Within r2SCAN+rVV10, NaSiB$_6$ (space group No. 64) is found to have an energy above the lowest-energy combination of other phases of 11 meV atom⁻¹.